Computed values

Formula & Symmetry & Case & Functional & Remark & low-frequency dielectric constant & experimental value \\
\hline
Al₄GaN₅ & R3̄m, no. 166 & - & DFT-PBEsol & - & 22.3 & - \\
lithium hexafluorogermanate & P3̄1m, no. 162 & on the lattice of Li2SnF6 & DFT (r2SCAN) & doubtful: two programs disagree under PBEsol & 10.6 & - \\
RbK₂TlCl₄ & P2/m, no. 10 & - & DFT-PBEsol & - & 8.7 & - \\
Al₃AsSb₂ & Pmm2, no. 25 & - & DFT-PBEsol & doubtful & 13.1 & - \\
Rb₂Cs₂ThO₄ & C2/m, no. 12 & - & DFT (r2SCAN) & - & 11.3 & - \\
Cs2K2OAt2 & I4/mmm & - & DFT-PBEsol & doubtful & 7.4 & - \\
Cs2RbKF4 & P2/m & - & r²SCAN+D3(BJ) & - & 7.1 & - \\
SbAlO2S & P4mm & - & DFT-PBEsol & - & 174.7 & - \\
potassium aluminate & I4̄2d, no. 122 & - & DFT-PBEsol & - & 8.6 & - \\
RaPH & R3m & - & DFT-PBEsol & doubtful & 16.0 & - \\
gallium monoxide & Imm2, no. 44 & - & DFT (r2SCAN) & - & 7.6 & - \\
calcium oxide & P6₃/mmc, no. 194 & - & DFT (r2SCAN) & - & 12.8 & CaO (Fm-3m): static permittivity = 11.8 (ceramic, at 1 MHz) \\
Sr4PbTeSe4 & I4/m & - & DFT (r2SCAN) & - & 22.1 & - \\
ilmenite-type NaNbO3 & R-3 & - & SOGGA11 & - & 16.1 & NaNbO3 (perovskite, Pbcm): static permittivity = 350 \\
SrMg2H6 & P4/mmm & at 8 GPa & N12 & - & 8.5 & - \\
Na3TaSe4 & I-42m & - & DFT (r2SCAN) & - & 6.1 & - \\